Computed values

## the product complex of the gas-phase reaction CH3CH2OH + Si(OH)3(Si(OH)3) → SiH(OH)3 + Si(OH)3(OCH2CH3), singlet; second reactant: a molecular model of an oxygen vacancy, which is an Si-Si bond; surface modeled: silica
r2SCAN-D4//ωB97X-D3(BJ) results
remark: not checked against measurements
ΔH_298 with respect to the isolated reactants: -191.1 kJ/mol

## an intermediate of the gas-phase ligand exchange CuI + Zn(C2H5)2 → Cu(C2H5) + Zn(C2H5)I, singlet, with both the old and the new bonds, off the path
PBE0-D3(BJ)//ωB97X-D3(BJ) results
remark: not checked against measurements
ΔH_298 with respect to the isolated reactants: -118.0 kJ/mol

## the reactant complex of the gas-phase reaction Al(CH3CH(CH3)O)(CH3)2 + SiH(NH2)3 → AlH(CH3CH(CH3)O)(CH3) + Si(CH3)(NH2)3, singlet; second reactant: a molecular model of a hydride on nitride; surface modeled: silicon nitride
PW6B95-D3(BJ)//ωB97X-D3(BJ) results
remark: not checked against measurements
ΔH_298 with respect to the isolated reactants: -108.2 kJ/mol

## WBr4···CH3Br product complex formed by gas-phase abstraction from WBr5 by CH3, 2S+1 = 3
PBE0-D3(BJ)//ωB97X-D3(BJ) results
remark: not checked against measurements; strong spin-orbit coupling is left out
ΔH_298 with respect to the isolated reactants: -147.6 kJ/mol

## product complex of the vapor-phase ligand redistribution Pt(CH2CHCH2)2 + SiH2Cl2 → Pt(CH2CHCH2)Cl + SiH2ClCH2CHCH2, multiplicity: singlet
PBE0-D3(BJ)//ωB97X-D3(BJ) results
remark: not checked against measurements
ΔH_298 with respect to the isolated reactants: -43.0 kJ/mol

## reactant complex of the gas-phase ligand exchange SiH3N(CH3)2 + Zn(C2H5)2 → SiH2(CH2CH3)(N(CH3)2) + ZnH(C2H5), multiplicity: singlet
PBE0-D3(BJ)//ωB97X-D3(BJ) results
remark: not checked against measurements
ΔH_298 with respect to the isolated reactants: -27.7 kJ/mol

## an intermediate of the gas-phase ligand exchange TaI5 + Al(CH3)3 → Ta(CH3)I4 + Al(CH3)2I, singlet, with both the old and the new bonds
PW6B95-D3(BJ)//ωB97X-D3(BJ) results
remark: not checked against measurements
ΔH_298 with respect to the isolated reactants: -72.5 kJ/mol

## the reactant complex of the gas-phase reaction Si(CH3)3(OCH3) + Si(OH)3(Si(OH)3) → Si(CH3)3(Si(OH)3) + Si(OH)3(OCH3), singlet; second reactant: a molecular model of an oxygen vacancy, which is an Si-Si bond; surface modeled: silica
ωB97M-V//ωB97X-D3(BJ) results
remark: not checked against measurements
ΔH_298 with respect to the isolated reactants: -38.9 kJ/mol

## the reactant complex of the gas-phase ligand exchange CuCl + SiH(CH3)3 → CuH + SiCl(CH3)3, singlet
r2SCAN-D4//ωB97X-D3(BJ) results
remark: not checked against measurements
ΔH_298 with respect to the isolated reactants: -143.1 kJ/mol

## intermediate of the gas-phase reaction HCl + Si(NH2)4 → NH3 + SiCl(NH2)3, singlet, whose only reacting bonds are the old Si-N and the new H-N; second reactant: a molecular model of an amino group; surface modeled: silicon nitride
PBE0-D3(BJ)//ωB97X-D3(BJ) results
remark: not checked against measurements
ΔH_298 with respect to the isolated reactants: -46.4 kJ/mol

## intermediate in the gas-phase ligand-exchange reaction NbI5 + Al(CH3)3 → Nb(CH3)I4 + Al(CH3)2I, total spin 0, having both the existing and the new bonds
PBE0-D3(BJ)//ωB97X-D3(BJ) results
remark: not checked against measurements
ΔH_298 with respect to the isolated reactants: -60.8 kJ/mol

## product complex of the vapor-phase ligand redistribution InF3 + AlI3 → InF2I + AlFI2, multiplicity: singlet
PW6B95-D3(BJ)//ωB97X-D3(BJ) results
remark: not checked against measurements
ΔH_298 with respect to the isolated reactants: -349.7 kJ/mol